First-principles data

formula  space group  case  method  remark  electron affinity χ [eV]
InSb2Se  P-1  (0 1 0) slab, t_film = 7.0 Å  HSE06  -  3.45
AcTlSe2  R-3m  (11-20) slab, t_film = 6.8 Å  HSE06  -  2.76
K2Sn3Te5  C2/m  (1 0 0) slab, t_film = 13.6 Å  MS0  -  3.47
CdZn4Se4Te  Imm2  (100) surface, 8.2 Å film  HSEsol  -  3.65
InSbTe2  R3m  (11-20) surface, 8.6 Å film  sX-LDA  -  4.12
BaMgF4  -  (010) slab, thickness ≈ 7 Å, H substituted for the outermost F  r2SCAN  -  1.87
Al3BN2P2  P3m1  (11-20) slab, t_film = 6.6 Å  r2SCAN  -  3.32
SrPtO3  Cmcm  (110) surface, 12.2 Å film  HSE06  -  3.82
InMnI3  C2/m  (1 1 0) slab, t_film = 8.5 Å  HSE12  not the ground state  3.28
Ge2HfTiO6  R3m  (11-20) slab, t_film = 5.6 Å  HISS  -  2.69
InGaAl3Sb5  Imm2  (0 1 0) slab, t_film = 6.6 Å  mBEEF  -  4.86
SrZnAsF  -  (100) film, about 8 Å thick, with Bi for the outermost As  r2SCAN  -  2.53
LaRuAsO  P4/nmm  (1 0 0) slab, t_film = 4.1 Å  HSE06  -  3.81
AmCl3  P6_3/m  (0001) slab, t_film = 4.1 Å  r2SCAN  -  6.18
PbZnSeTe  P3m1  sheet, 1 layer  LDA  -  4.64
ZnInAsTe  R3m  (11-20) surface, 6.4 Å film  r2SCAN+rVV10  -  4.27
Hf3Se4Te2  C2/m  2D slab, N = 2 layers  r2SCAN+D3(BJ)  -  4.89
Sr2Zr3O8  C2/m  (1 1 0) slab, t_film = 11.2 Å  PBEsol  -  1.82
FeSeO4  Pmn21  (100) surface, 11.9 Å film  HSE12  not the ground state; doubtful: the cell isn't fully relaxed  3.84
CsYSnCl6  P312  (11-20) surface, 10.8 Å film  r2SCAN  -  2.53
TiP2S6  R3  2D slab, N = 2 layers  LDA  -  5.25
Cs2HgSnTe4  I-42m  (1 0 0) slab, t_film = 9.0 Å  SG4  -  3.67
CsZnI3  C2/m  (1 1 0) slab, t_film = 8.2 Å  MS2  -  2.30
CsCl2  I4/mmm  (1 1 0) slab, t_film = 10.0 Å  LDA  -  3.41